Cmm2 V2MoO8(010) on Pnma MoO3(100) by r²SCAN+rVV10 with HSE06 band edges => valence-band offset (V2MoO8 minus MoO3) 1.92 eV, conduction-band offset (V2MoO8 minus MoO3) 0.661 eV
F-43m cadmium sulfide (110)/Pnma scandium aluminate (100) by r²SCAN+rVV10 with HSE06 band edges => valence-band offset (CdS minus ScAlO3) 2.00 eV, conduction-band offset (CdS minus ScAlO3) -2.43 eV
F-43m BeSe(110) on P42/nmc ZrO2(100) by r²SCAN+rVV10 with HSE06 band edges => valence-band offset (BeSe minus ZrO2) 3.14 eV, conduction-band offset (BeSe minus ZrO2) 0.784 eV
I41/amd yttrium phosphate (110)/P42/mmc platinum(II) sulfide (110) by r²SCAN+rVV10 with HSE06 band edges => valence-band offset (YPO4 minus PtS) -3.39 eV, conduction-band offset (YPO4 minus PtS) 2.92 eV
F-43m gallium arsenide (110)/R-3m barium orthovanadate (01-12) by r²SCAN+rVV10 with HSE06 band edges => valence-band offset (GaAs minus Ba3V2O8) 3.73 eV, conduction-band offset (GaAs minus Ba3V2O8) -0.302 eV
P-3m1 magnesium chloride (0001)/I-42d silver indium selenide (101) by r²SCAN+rVV10 with HSE06 band edges => valence-band offset (MgCl2 minus AgInSe2) -3.18 eV, conduction-band offset (MgCl2 minus AgInSe2) 2.94 eV
Pnma SrGd2O4(001)/Ibam Na3AgO2(112) by r²SCAN+rVV10 with HSE06 band edges (remark: 4f levels left out) => valence-band offset (SrGd2O4 minus Na3AgO2) -1.82 eV, conduction-band offset (SrGd2O4 minus Na3AgO2) 0.975 eV
Fm-3m silver chloride (110)/Fd-3m lanthanum zirconate (110) by r²SCAN+rVV10 with HSE06 band edges => valence-band offset (AgCl minus La2Zr2O7) 1.41 eV, conduction-band offset (AgCl minus La2Zr2O7) -1.78 eV
F-43m gallium antimonide (110)/Pm-3m barium stannate (100) by r²SCAN+rVV10 with HSE06 band edges => valence-band offset (GaSb minus BaSnO3) 2.62 eV, conduction-band offset (GaSb minus BaSnO3) 0.647 eV
Fm-3m potassium oxide (110)/Pm-3m cesium lead chloride (110) by r²SCAN+rVV10 with HSE06 band edges => valence-band offset (K2O minus CsPbCl3) 0.456 eV, conduction-band offset (K2O minus CsPbCl3) 2.12 eV
Pnma germanium monosulfide (001)/I-42d CuBSe2(101), fit 2 by r²SCAN+rVV10 with HSE06 band edges => valence-band offset (GeS minus CuBSe2) -0.297 eV, conduction-band offset (GeS minus CuBSe2) -0.953 eV
P4/nmm lanthanum oxychloride (001)/Fm-3m lead sulfide (100) by r²SCAN+rVV10 with HSE06 band edges => valence-band offset (LaOCl minus PbS) -3.37 eV, conduction-band offset (LaOCl minus PbS) 1.79 eV
P42/mnm ZnSb2O6(100) on R-3c TeO3(10-11) by r²SCAN+rVV10 with HSE06 band edges => valence-band offset (ZnSb2O6 minus TeO3) -0.00196 eV, conduction-band offset (ZnSb2O6 minus TeO3) -0.336 eV
Fm-3m KCl(100) on I4/mcm SrS2(001) by r²SCAN+rVV10 with HSE06 band edges => valence-band offset (KCl minus SrS2) -0.976 eV, conduction-band offset (KCl minus SrS2) 3.24 eV
Fm-3m BaF2(111) on P-3m1 Mg3Sb2(0001), fit 2 by r²SCAN+rVV10 with HSE06 band edges => valence-band offset (BaF2 minus Mg3Sb2) -6.39 eV, conduction-band offset (BaF2 minus Mg3Sb2) 1.93 eV
P-3m1 tin diselenide (0001)/P-3m1 palladium thiophosphate (0001) by r²SCAN+rVV10 with HSE06 band edges => valence-band offset (SnSe2 minus Pd3P2S8) 0.527 eV, conduction-band offset (SnSe2 minus Pd3P2S8) -0.728 eV
Pmn21 Cu3AsS4(010)/P-3m1 GST(0001) by r²SCAN+rVV10 with HSE06 band edges => valence-band offset (Cu3AsS4 minus Ge2Sb2Te5) -0.683 eV, conduction-band offset (Cu3AsS4 minus Ge2Sb2Te5) -0.0467 eV
Pnma lanthanum borate (101)/Pna21 cadmium diphosphide (010) by r²SCAN+rVV10 with HSE06 band edges => valence-band offset (LaBO3 minus CdP2) -3.36 eV, conduction-band offset (LaBO3 minus CdP2) 1.26 eV
F-43m boron phosphide (110)/Pa-3 SrN2O6(110) by r²SCAN+rVV10 with HSE06 band edges => valence-band offset (BP minus SrN2O6) 4.23 eV, conduction-band offset (BP minus SrN2O6) 0.403 eV
P63/mmc tungsten diselenide (0001)/R-3m barium orthovanadate (0001) by r²SCAN+rVV10 with HSE06 band edges => valence-band offset (WSe2 minus Ba3V2O8) 0.701 eV, conduction-band offset (WSe2 minus Ba3V2O8) -3.23 eV
Fm-3m LiF(100) on Cmce Bi2TeO6(010) by r²SCAN+rVV10 with HSE06 band edges => valence-band offset (LiF minus Bi2TeO6) -1.94 eV, conduction-band offset (LiF minus Bi2TeO6) 6.94 eV
Imma zinc orthostannate (100) [spinel (110)]/P42/nmc hafnium oxide (100) by r²SCAN+rVV10 with HSE06 band edges => valence-band offset (Zn2SnO4 minus HfO2) 0.811 eV, conduction-band offset (Zn2SnO4 minus HfO2) -2.68 eV
P63/mmc molybdenum disulfide (0001)/P42/mnm magnesium fluoride (101) by r²SCAN+rVV10 with HSE06 band edges => valence-band offset (MoS2 minus MgF2) 4.94 eV, conduction-band offset (MoS2 minus MgF2) -3.24 eV
Fm-3m lead selenide (100)/P63/mmc molybdenum ditelluride (0001), fit 2 by r²SCAN+rVV10 with HSE06 band edges => valence-band offset (PbSe minus MoTe2) 0.487 eV, conduction-band offset (PbSe minus MoTe2) -0.411 eV